Computed values

* H/Si(110) surface, H-covered everywhere but the reaction site, reaction SiH3* + H* → SiH2* + H2(g) (elimination from an adsorbed fragment; the group's H leaves with the other site's H) at two bonded surface atoms (Si-SiH3 and Si-H), A = 1.25 nm² per surface cell: HSE06-D3(BJ)//r2SCAN+rVV10 (remark: not checked against measurements) activation barrier 2.63 eV
* disordered RuO2 layer on Ru(0001), with 3.8 OH per nm² (a model of ruthenium's native oxide), reaction HfCl4 → HfCl3* + Cl*, A = 1.57 nm² per cell: RPBE//r2SCAN+rVV10 (remark: r2SCAN+rVV10 missed its lab check on barriers; from a constrained structure, not a true saddle; includes a change of the surface's moments; its electronic state is in doubt; one patch of a glass that a learned potential made) activation barrier (from the adsorbed state) 0.32 eV
* amorphous HfO2 with 6.7 OH/nm², reaction HfCp2Cl2 → Hf(C5H5)2Cl* + Cl* (HfCp2Cl2 = dichlorobis(cyclopentadienyl)hafnium), A = 1.19 nm² per cell: r2SCAN+rVV10 (remark: this method missed its lab check on barriers; a lower path may exist; one patch of a glass that a learned potential made) activation barrier (from the adsorbed state) 0.56 eV, transition-state energy (relative to the separated reactants) -0.78 eV
* pristine Cu(111), reaction Hhfac → hfac* + H* (by O-H scission; Hhfac = hexafluoroacetylacetone (enol)), A = 0.88 nm² per cell: optB88-vdW//r2SCAN+rVV10 (remark: r2SCAN+rVV10 missed its lab check on barriers) activation barrier (from the adsorbed state) 0.48 eV, transition-state energy (relative to the separated reactants) 0.21 eV
* amorphous Si3N4 slab bearing 4.3 NH2 and 4.3 NH per square nanometer of surface, etch step (*N)SiF3 + HCl(g) → *NH + SiClF3(g) (HCl breaking the last Si-N back bond; once the site has reacted with 2 HF), scission of the 1.67 Å bond at the Si with starting bonds Si-F 1.58, 1.58, 1.58 Å and Si-N 1.67 Å, in-plane cell area 1.16 nm²: r2SCAN+rVV10 (remark: this method missed its lab check on barriers; its edge-sharing tetrahedra may be unusually reactive; one patch of a glass that a learned potential made; one site of one small amorphous model; the surface is metastable, as it has a lower form) activation barrier (from the adsorbed state) 0.62 eV, transition-state energy (relative to the separated reactants) 0.33 eV, reverse barrier (from the adsorbed products) 0.28 eV, overall barrier (largest rise from any state to a later one, desorption included) 0.71 eV
* amorphous SiO2 with 4.1 OH/nm², reaction O-H* + Si(nPr)Cl3 → O-Si(nPr)Cl2* + HCl (Si(nPr)Cl3 = trichloro(propyl)silane), A = 1.45 nm² per cell: ωB97M-V//r2SCAN+rVV10 (remark: r2SCAN+rVV10 missed its lab check on barriers; one patch of a glass that a learned potential made; the slab has a lower form) activation barrier (from the adsorbed state) 1.34 eV, transition-state energy (relative to the separated reactants) 0.45 eV
* unrelaxed (coherent) Si0.5Ge0.5(001)-(2×1) layer with the in-plane lattice of Si, −2.0% strain, Cl-terminated surface, reaction SiCl2(g) + Cl* → SiCl3* (insertion in a surface bond) at a surface Si atom, A = 2.36 nm² per surface cell: HSE06-D3(BJ)//r2SCAN+rVV10 (remark: not checked against measurements; one random arrangement of the alloy) activation barrier (from the adsorbed state) 0.34 eV, transition-state energy (relative to the separated reactants) -0.07 eV, reverse barrier 1.72 eV, overall barrier (largest rise from any state to a later one) 0.34 eV
* H-terminated GaN(000-1), reaction H(g) + H* → H2(g) (abstraction by a radical) at a surface N atom, 0.75 ML H coverage, 1.05 nm² surface cell: r2SCAN+rVV10 (remark: this method missed its lab check on barriers) activation barrier (from the adsorbed state) 0.29 eV, transition-state energy (relative to the separated reactants) 0.20 eV, reverse barrier (from the adsorbed products) 0.22 eV, overall barrier (largest rise from any state to a later one, desorption included) 0.29 eV
* bare Ge(100), with buckled dimers (p(2×2)), reaction GeCl4 → GeCl3* + Cl*, 1.28 nm² cell: optB88-vdW//r2SCAN+rVV10 (remark: r2SCAN+rVV10 missed its lab check on barriers; a lower path may exist) activation barrier (from the adsorbed state) 0.23 eV, transition-state energy (relative to the separated reactants) -0.33 eV
* amorphous Al2O3 with 7.2 OH/nm², reaction C3H9OSi* + H* → C3H10OSi at a full inhibitor layer of chlorotrimethylsilane (bound by SiMe3Cl + H* → SiC3H9* + HCl; 2.7 per nm²), A = 1.11 nm² per cell: HSE06-D3(BJ)//r2SCAN+rVV10 (remark: r2SCAN+rVV10 missed its lab check on layers' densities and losses; one patch of a glass that a learned potential made; the slab has a lower form) activation barrier 0.48 eV, reaction energy (to the adsorbed products) 0.35 eV, reaction energy (to the separated products) 1.48 eV, desorption energy of the gaseous product 1.13 eV
* amorphous InGaZnO4 with 6.9 OH/nm², reaction O-ZrCl3* + H2O → O-ZrCl2(OH)* + HCl (co-reactant's ligand exchange; following O-H* + ZrCl4 → O-ZrCl3* + HCl; the grafted Zr is bonded to one O and one OH of the surface), A = 1.16 nm² per surface cell: HSE06-D3(BJ)//r2SCAN+rVV10 (remark: r2SCAN+rVV10 missed its lab check on barriers; a higher saddle may lie on the way; one patch of a glass that a learned potential made; other bonds change too; the reference surface relaxed to a lower form) activation barrier (from the adsorbed state) 1.22 eV, transition-state energy (relative to the separated reactants) 0.29 eV, reverse barrier (from the adsorbed products) 0.15 eV, overall barrier (largest rise from any state to a later one, desorption included) 1.47 eV
* bare TiN(100) surface, reaction [C5H7O2]* + Ru(tmm)(CO)3 → [C5H7O2]Ru(tmm)(CO)2* + CO (Ru(tmm)(CO)3 = tricarbonyl(trimethylenemethane)ruthenium) at a full inhibitor layer of acetylacetone (enol) (bound by Hacac → C5H7O2* + ½ H2; 3.4 per nm²), less one molecule per cell,, A = 1.78 nm² per cell: rev-vdW-DF2//r2SCAN+rVV10 (remark: not checked against measurements; a structure isn't fully relaxed; from a constrained structure, not a true saddle; its electronic state is in doubt) activation barrier (from the adsorbed state) 2.66 eV
* pristine Pt(111), reaction Mo(NtBu)2(NMe2)2 → C12H29MoN4* + H* (by C-H scission; Mo(NtBu)2(NMe2)2 = bis(tert-butylimido)bis(dimethylamido)molybdenum), A = 1.07 nm² per cell: optB88-vdW//r2SCAN+rVV10 (remark: r2SCAN+rVV10 missed its lab check on barriers; its electronic state is in doubt) activation barrier (from the adsorbed state) 0.84 eV, transition-state energy (relative to the separated reactants) -2.28 eV
* a-TiO2 substrate with 4.1 OH per nm² after the Ru(PhEt)(Et-chd) precursor has reacted with a surface O-H group to give bound O-Ru(PhEt)(Et-chd·H), reaction Ru(PhEt)(Et-chd·H)* + H2 → Ru(Et-chd·H)(H2)* + PhEt (with the co-reactant's H-H bond parted), A = 1.46 nm² per cell: r2SCAN+rVV10 (remark: not checked against measurements; a lower path may exist; from a constrained structure, not a true saddle; one patch of a glass that a learned potential made; the precursor's own reaction is doubtful) activation barrier (from the adsorbed state) 0.44 eV, transition-state energy (relative to the separated reactants) 0.35 eV
* amorphous Ta2O5 with 4.7 OH/nm², reaction O-H* + Mo(C6H6)2 → O-Mo(C6H6)(C6H6·H)*, A = 1.27 nm² per cell: r2SCAN+rVV10 (remark: this method missed its lab check on barriers; a lower path may exist; one patch of a glass that a learned potential made; the slab has a lower form) activation barrier (from the adsorbed state) 1.13 eV
* GaSb(110) clean surface, reaction Bi (adatom) + Sb (top layer) → Bi (top layer) + Sb (adatom) (an adatom's exchange into the top layer), A = 1.58 nm² per surface cell: RPBE//r2SCAN+rVV10 (remark: not checked against measurements) activation barrier 0.84 eV, reverse barrier 0.63 eV
* AlN(0001), with NH2 on three in four of the top Al atoms and NH3 on the rest, carrying the product of N-H* + Mo(NtBu)2(NMe2)2 → N-Mo(NtBu)2(NMe2)* + HNMe2, reaction Mo(NtBu)2(NMe2)* + H2 → MoH(NtBu)2* + HNMe2, A = 1.00 nm² per cell: r2SCAN+rVV10 (remark: not checked against measurements; the adsorbed and transition states count from slightly different forms of the surface; the polar slab has an unscreened field; the precursor's own reaction is doubtful; the reference surface relaxed to a lower form) activation barrier (from the adsorbed state) 1.70 eV
* hydroxylated (-111) surface of monoclinic ZrO2, with 4.5 bridging OH groups per nm², reaction O-H* + HfCp2Cl2 → O-Hf(C5H5)Cl2* + CpH (HfCp2Cl2 = dichlorobis(cyclopentadienyl)hafnium), A = 1.33 nm² per cell: r2SCAN+rVV10 (remark: this method missed its lab check on barriers; a higher saddle may lie on the way; a lower path may exist; includes a rearrangement of the surface; other bonds change too) activation barrier (from the adsorbed state) 1.14 eV
* W(110) with 8.0 F per nm² on its terrace, etch step *WF3 + *F → WF4(g) (the W is an adatom, and takes F from the terrace), 1.13 nm² cell: RPBE//r2SCAN+rVV10 (remark: not checked against measurements; a higher saddle may lie on the way) activation barrier 0.97 eV, reverse barrier (from the adsorbed products) 0.86 eV
* Ru(0001), with a quarter layer of O in hcp hollows (2×2), reaction MoOCl4 → MoCl4* + O*, 1.01 nm² cell: rev-vdW-DF2//r2SCAN+rVV10 (remark: r2SCAN+rVV10 missed its lab check on barriers; a higher saddle may lie on the way) activation barrier (from the adsorbed state) 0.78 eV, transition-state energy (relative to the separated reactants) -2.17 eV
* clean (2×1)-reconstructed Ge0.875Sn0.125(001) under −1.9% epitaxial strain, matched to Ge, reaction BH3(g) → BH2* + H* (dissociative adsorption) at the two atoms of one dimer (bare Ge and bare Ge), A = 2.56 nm² per surface cell: rev-vdW-DF2//r2SCAN+rVV10 (remark: r2SCAN+rVV10 missed its lab check on barriers; one random arrangement of the alloy) activation barrier (from the adsorbed state) 0.19 eV, transition-state energy (relative to the separated reactants) -0.97 eV
* bare C54-phase TiSi2(001), reaction BuSH → SBu* + H* (by S-H scission; BuSH = butanethiol), A = 1.57 nm² per cell: r2SCAN+rVV10 (remark: this method missed its lab check on barriers; the slab has a lower form) activation barrier (from the adsorbed state) 0.30 eV, transition-state energy (relative to the separated reactants) -1.14 eV
* GaP(110) clean surface, reaction Si (adatom) + Ga (top layer) → Si (top layer) + Ga (adatom) (an adatom's exchange into the top layer), A = 1.25 nm² per surface cell: rev-vdW-DF2//r2SCAN+rVV10 (remark: not checked against measurements) activation barrier 0.51 eV, reverse barrier 1.59 eV, overall barrier (largest rise from any state to a later one) 0.55 eV